- Y2CuGe4O12 (No. 2): hybrid DFT (HSE06) computed band gap 4.3 eV
- CuAu-I ordered InGaAs2 (P-4m2): hybrid DFT (HSE06) computed least direct gap 0.71 eV; vs experiment: Ga0.5In0.5As (alloy, F-43m): band gap = 0.72 eV (polycrystal, 300 K, direct, n = 5e16 to 2.5e18 cm-3, photoconductivity)
- Cd2Ti3O8 (P63mc): r2SCANh formation energy -2.7 eV/atom
- SrPtZn (No. 62): DFT-LDA computed band gap 0.0 eV
- wolframite InTaO4: DD-r2SCANH with spin-orbit coupling excess of the least direct gap over the band gap by DD-r2SCANH 0.18 eV
- YBeBi (No. 63): r2SCAN+rVV10 spin polarisation of the current, negative for the minority spin 0.00 %, root-mean-square Fermi velocity 5.82 10⁵ m/s, lowest plasma frequency of any direction 1.40 eV, resistivity times mean free path 17.2 10⁻¹⁶ Ω m², resistivity times mean free path, along the best axis 7.8 10⁻¹⁶ Ω m², resistivity times mean free path, along the worst axis 126.8 10⁻¹⁶ Ω m²
- BaZnF4 (No. 36): Boltzmann equation in r2SCAN mean width of the phonons, as a share of their frequency, at 300 K by the Boltzmann equation in r2SCAN 10.40 %
- 2H-MoS2: PBEsol, with HSE06's band energies momentum relaxation time of holes 130 fs, hole mobility along c, where the crystal is tetragonal, trigonal or hexagonal 180 cm²/(V s), hole mobility from full matrix elements, along the best axis 360 cm²/(V s), size of the Seebeck coefficient with 10¹⁸ holes per cm³, by that model 410 μV/K, holes' density-of-states mass on HSE06's bands 0.72 mₑ, electron mobility in the basal plane, where the crystal is tetragonal, trigonal or hexagonal 300 cm²/(V s)
- Hf5Ge3N (No. 193): r2SCAN, from the optical spectrum plasma energy of the free electrons 2.81 eV
- LiSr3Tl (No. 63): DFT (r2SCAN) width of the hyperbolic range of photon energy 0.00 eV, chroma C* 5, lightness L* 74.8, redness a* 5, yellowness b* 0.0, least plasma energy over polarisations 2.19 eV
- SbAs2Se6 (No. 15): r2SCAN+rVV10 density 5.43 g/cm³, energy above competing phases 111 meV/atom, cohesive energy 2.84 eV/atom, states at Fermi level 0.28 per eV per atom
- Mg3Ag7Ga2 (No. 139): DFT (r2SCAN) net magnetic moment 0.0 μB/atom
- Sc8Se3S4 (C2/m): isotropic Eliashberg theory in r2SCAN superconducting temperature by isotropic Eliashberg theory 0.4 K
- Sc3Ga3Al (No. 63): DFT (r2SCAN) bulk modulus 88 GPa
- MnV2O5 (No. 63), temperature: 300: Boltzmann equation in the hybrid HSE06 mean width of the phonons, as a share of their frequency, at 300 K by the Boltzmann equation in HSE06 2.42 %, share of the lattice thermal conductivity that is tunnelling between modes at 300 K by the Boltzmann equation in HSE06 6.69 %
- Cd3Ti2O7 (Cmc21): DFT (r2SCAN) lattice thermal conductivity along a at 300 K by the Boltzmann equation in r2SCAN 2.46 W/(m K), lattice thermal conductivity along b at 300 K by the Boltzmann equation in r2SCAN 2.59 W/(m K), lattice thermal conductivity along c at 300 K by the Boltzmann equation in r2SCAN 2.56 W/(m K), free path beyond which half of the heat is carried at 300 K by the Boltzmann equation in r2SCAN 28.2 nm, mean lattice thermal conductivity with one isotope of each element at 300 K by the Boltzmann equation in r2SCAN 2.54 W/(m K), share of the heat-carrying phonons' scattering that is by four-phonon collisions at 300 K by the Boltzmann equation in r2SCAN 12.8 %
- LiRhPb4 (No. 140): r2SCAN+rVV10 net magnetic moment 0.0 μB/atom
- (010) Zr4N surface (No. 64): r2SCAN+rVV10 surface energy 1.9 J/m2
- ordered Zr0.5Ti0.5Pt3 (No. 194): DFT (r2SCAN) volume 16 Å³/atom
- Sr4ZrO6 (No. 167), temperature: 300, mass of: Zr, mass: 178.5: Boltzmann equation in the hybrid HSE06, with Zr's mass set to 178.5 share of the lattice thermal conductivity that is tunnelling between modes at 300 K by the Boltzmann equation in HSE06, with one element's mass changed 19.04 %, share of the heat-carrying phonons' scattering that is by four-phonon collisions at 300 K by the Boltzmann equation in HSE06, with one element's mass changed 10.6 %, free path beyond which half of the heat is carried at 300 K by the Boltzmann equation in HSE06, with one element's mass changed 15.1 nm, lattice thermal conductivity along a at 300 K by the Boltzmann equation in HSE06, with one element's mass changed 2.11 W/(m K), lattice thermal conductivity along b at 300 K by the Boltzmann equation in HSE06, with one element's mass changed 2.11 W/(m K), lattice thermal conductivity along c at 300 K by the Boltzmann equation in HSE06, with one element's mass changed 3.23 W/(m K)
- Pt2AlO6 (No. 58): DFT (r2SCAN) bulk modulus 187 GPa
- AgNb2Te4 (No. 6): r2SCAN with spin-orbit coupling mean spin splitting at the Fermi level in r2SCAN 29 meV
- FeCrTeO6 (P-421m): DFT (r2SCAN) density 5.78 g/cm³, energy above competing phases 1 meV/atom, cohesive energy 4.71 eV/atom
- ZnCN2 (No. 122): DFT (r2SCAN) lattice thermal conductivity along a at 300 K by the Boltzmann equation in r2SCAN 5.95 W/(m K), lattice thermal conductivity along b at 300 K by the Boltzmann equation in r2SCAN 5.95 W/(m K), lattice thermal conductivity along c at 300 K by the Boltzmann equation in r2SCAN 7.11 W/(m K), free path beyond which half of the heat is carried at 300 K by the Boltzmann equation in r2SCAN 46.1 nm, mean lattice thermal conductivity with one isotope of each element at 300 K by the Boltzmann equation in r2SCAN 6.42 W/(m K), share of the heat-carrying phonons' scattering that is by four-phonon collisions at 300 K by the Boltzmann equation in r2SCAN 31.0 %